DFT results

DFT-r2SCAN predicts that an In3GaP4(010) slab [#8] (8.1 Å thick film) has a surface energy of 0.63 J/m2.
MACE-MPA-0 (machine-learned potential) predicts that the (110) surface of IrNi2Au [Pmmm] (8.7 Å film) has a surface energy of 1.50 J/m2.